Simulation summary

Ag-for-Si substitution at the β-Si3N4(0001)/Si-terminated CoSi2(111) CSL interface, one solute atom per 0.49 nm², with Si3N4 strained -1.2% and -1.2% to fit a 4:1 surface-cell match at 0° rotation; RPBE (remark: not checked against measurements; an idealized interface, with no sites tried inside the Si3N4; depends on the coverage, as the cell is narrow); impurity segregation energy at the most favourable site with respect to a substitutional lattice site in bulk CoSi2 (negative = exothermic): -0.49 eV
Ta substituting for Si at the Σ5 (310)[001] symmetric tilt grain boundary in fluorite CoSi2, area per solute atom of 0.89 nm²; RPBE (remark: not checked against measurements; the solute relaxes over 1 Å off that site); impurity segregation energy at the most favourable site with respect to a substitutional lattice site in bulk CoSi2 (negative = exothermic): -1.03 eV
Cu substituting for Si at the coincidence interface of Si-terminated CoSi2(111) with N-terminated WC-type TaN(0001), one solute atom per 0.86 nm², matched at 7:12 surface cells, rotated by 10.9°, TaN strained by -2.2% and -2.2%; RPBE (remark: not checked against measurements; an idealized interface, with no sites tried inside the TaN; a lower structure may exist; the clean interface may be only metastable); impurity segregation energy at the most favourable site with respect to a substitutional lattice site in bulk CoSi2 (negative = exothermic): -1.01 eV